Computed values

| Compound | Symmetry | Method | Electron band mass [m₀] |
|---|---|---|---|
| ScKTe2 | P-421m, no. 113 | MS-B86bl | 0.53 |